With r2SCAN+rVV10, we obtain for one Ar atom in amorphous MgSiO3 (at one cell's bottleneck, in a ring of 2 Mg, 4 Si and 6 O atoms, centred 1.75 Å from the nearest atom of the undisturbed glass, closest contact Ar to O 2.41 Å) (remark: a learned potential made the glass) a length of the hop over the barrier of 2.9 Å, a largest net move of an atom of the glass in the hop over the barrier of 0.8 Å, a barrier of that single hop from its shallower side (at coarser settings) of 0.39 eV and a barrier of that single hop from its deeper side (at coarser settings) of 1.73 eV.
With rev-vdW-DF2, we obtain for the surface reaction CH3C(CH2)N(a) → CH3CN(a) + CH2(a) on Si-terminated CoSi2(111) with N preadsorbed at 5.4 atoms nm⁻² (1.12 nm² cell) (remark: this method missed its lab check on clean surfaces' barriers; the layer has a lower arrangement that the search missed; the barrier may be too high, as the path starts above the reactants' lowest state; the surface itself rearranges; may include a further rebuilding of the surface; the layer is metastable) an energy of the transition state less that on the clean surface, both relative to the gas of 0.13 eV.